Calculated properties

* La15Cu16SnO48 (space group P1): r2SCAN+U calculated band gap 0.19 eV
* ZrMnIr (space group Cmcm): DFT-r2SCAN average volume per atom 16.3 Å3/atom
* La2Al3Si (space group P6/mmm): DFT-r2SCAN shear modulus μ 56 GPa, Young's modulus 133 GPa
* FeMo7S16 (space group P-6m2): r2SCAN+rVV10 shear modulus μ 34 GPa, Young's modulus 85 GPa
* PdSn2 (space group Pnnm): DFT-r2SCAN density 8.39 g/cc, energy above the convex hull of competing phases 38 meV atom⁻¹, energy of cohesion 3.84 eV/atom, density of states at the Fermi energy 0.40 per eV per atom
* SnSb4Te7 (space group P-3m1): the study of doping limits (r2SCAN+rVV10, against HSE06's band edges) EC − EF at the n-type doping limit 0.396 eV, p-type doping limit relative to the valence band maximum -0.24 eV
* HfMoTc (space group Imma), (301) surface: DFT-r2SCAN electron work function 3.90 eV
* ordered Hg0.25Cd0.75Te (space group I-42m): HSE06+D3 average volume per atom 33.5 Å3/atom
* NiTiF6 (space group R-3), (01-12) surface: RPBE (remark: relaxed again to an a axis 12% longer than its try's) RPBE ΔE_ads(*H) 1.04 eV
* LaCuOTe (space group P21/m), no spin: DFT-r2SCAN density 7.02 g/cc, energy of cohesion 5.32 eV/atom
* UMoSi (space group Pnma): DFT-r2SCAN density 11.44 g/cc, energy above the convex hull of competing phases -26 meV atom⁻¹, energy of cohesion 5.65 eV/atom, density of states at the Fermi energy 0.76 per eV per atom
* NaBa15Cu8O24 (space group C2): r2SCAN+U bulk elastic modulus 85 GPa
* ZnMnSn2O6 (space group R3): DFT-HSE06 calculated band gap 2.07 eV
* LaZnC (space group C2/m): DFT-r2SCAN bulk elastic modulus 65 GPa
* AgZnGaS3 (space group C2221): DFT-r2SCAN net magnetization 0.00 μB per atom
* Zr3Rh (space group I-42m): DFT-r2SCAN E_form -0.44 eV/atom
* Sc3ZrO6 (space group Ia-3), (111) surface: r2SCAN+rVV10 surface energy σ 1.13 J/m^2
* LuBi3Cu4W8O32 (space group P-1), (013) surface: DFT-r2SCAN surface energy σ 0.45 J/m^2
* CuMgO2 (space group Cmme): DFT-r2SCAN shear modulus μ 90 GPa, Young's modulus 227 GPa
* X2-Sc2SiO5: DFT-r2SCAN elongation of the crystal's equilibrium form 1.24, flatness of the minimum-surface-energy crystal shape 1.05, proportion of the equilibrium particle surface occupied by the dominant facet type 24 %, average surface energy γ_avg of the Wulff particle 1.19 J/m^2, 5 nm particle formation energy -3.442 eV/atom, degree of sphericity of the equilibrium crystal habit 0.92
* Ta4Nb2C5 (space group C2/m): DFT (LDA) shear modulus μ 190 GPa, Young's modulus 467 GPa
* CrAs (space group Pnma), spin polarization neglected: DFT-r2SCAN E_form -0.02 eV/atom
* C4H4I2 (space group P-1): r2SCAN+rVV10 E_form 0.17 eV/atom
* HoIn15Sb16 (space group Cm): r2SCAN+rVV10 density 5.67 g/cc, energy above the convex hull of competing phases 59 meV atom⁻¹
* Sc5Pt4Ge6 (space group Immm): DFT-r2SCAN shear modulus μ 63 GPa, Young's modulus 164 GPa
* BaAg2SiS4 (space group I222): DFT-r2SCAN E_form -1.07 eV/atom
* SrLaMgTaO6 (space group P21): DFT-r2SCAN static permittivity εs in the screened Coulomb potential of a point charge 23.0
* Sc5Sb4Te (space group I4/m), (001) surface: DFT-r2SCAN adsorption energy of intact H2 (r²SCAN) -0.20 eV
* Mn5Al (space group Cmmm), no spin: DFT-r2SCAN calculated band gap 0.00 eV
* CaGa2Sb2O7 (space group R32): G0W0@r2SCAN (with r2SCAN's spin-orbit coupling added) calculated minimum direct band gap (G0W0+SOC) 5.43 eV, calculated direct QP gap minus fundamental QP gap (G_0W_0, SOC included) 0.14 eV
* IrWSb4C6O6F26 (space group P1): r2SCAN+rVV10 calculated band gap 0.79 eV
* NaMnO2 (space group Pmmn), (010) surface: r2SCAN+U E_ads(H2O) on a metal or metalloid ion -0.56 eV, E_ads(CO) on a metal or metalloid ion -0.13 eV, cation-site adsorption energy of CO relative to that of H2O 0.44 eV